When Ag2 Mg1 S1 Se3 Si1 (Cm) (evaluated at temperature T = 300 K) is calculated with r²SCAN, the lattice thermal conductivity along the a axis within a single 100 nm grain is 0.73 W/m-K, the intragranular κ_lat along the b axis (grain size 100 nm) is 0.58 W/m-K and the c-axis κ_ph within one 100 nm crystallite is 0.54 W/m-K.
When BaGd2PdO5 (P4/mbm) (at 600 K) is calculated with r²SCAN, the lattice thermal conductivity along the a axis within a single 100 nm grain is 1.5 W/m-K, the intragranular κ_lat along the b axis (grain size 100 nm) is 1.5 W/m-K and the c-axis κ_ph within one 100 nm crystallite is 1.9 W/m-K.
When Hf3Pd4Bi2Sb2 (I-42m) (at 300 K) is calculated with r²SCAN, the lattice thermal conductivity along the a axis within a single 100 nm grain is 3.0 W/m-K, the intragranular κ_lat along the b axis (grain size 100 nm) is 3.0 W/m-K and the c-axis κ_ph within one 100 nm crystallite is 2.7 W/m-K.
When ordered WTe1.5Se0.5 (Pm) (evaluated at temperature T = 300 K) is calculated with r2SCAN+rVV10 (remark: metallic, and in good metals electrons carry most of the heat; the lattice part leaves out scattering by electrons, so may be too high), the lattice thermal conductivity along the a axis within a single 100 nm grain is 7.9 W/m-K, the intragranular κ_lat along the b axis (grain size 100 nm) is 5.7 W/m-K and the c-axis κ_ph within one 100 nm crystallite is 0.35 W/m-K.
When Cd2ZnS3 (Imm2) (at 300 K) is calculated with r²SCAN, the lattice thermal conductivity along the a axis within a single 100 nm grain is 5.4 W/m-K, the intragranular κ_lat along the b axis (grain size 100 nm) is 3.9 W/m-K and the c-axis κ_ph within one 100 nm crystallite is 4.3 W/m-K.
We ran r²SCAN on Cd2 Cl1 P3 (C2/c) (evaluated at temperature T = 300 K) and found that its lattice thermal conductivity along the a axis within a single 100 nm grain is 1.4 W/m-K, its intragranular κ_lat along the b axis (grain size 100 nm) is 0.96 W/m-K and its c-axis κ_ph within one 100 nm crystallite is 1.6 W/m-K.
We ran r²SCAN on LiBaBS3 (P21/c) (at 300 K) and found that its lattice thermal conductivity along the a axis within a single 100 nm grain is 0.60 W/m-K, its intragranular κ_lat along the b axis (grain size 100 nm) is 0.70 W/m-K and its c-axis κ_ph within one 100 nm crystallite is 0.65 W/m-K.
When As2 Ba1 O6 (P-31m) (evaluated at temperature T = 600 K) is calculated with r²SCAN, the lattice thermal conductivity along the a axis within a single 100 nm grain is 5.8 W/m-K, the intragranular κ_lat along the b axis (grain size 100 nm) is 5.8 W/m-K and the c-axis κ_ph within one 100 nm crystallite is 2.0 W/m-K.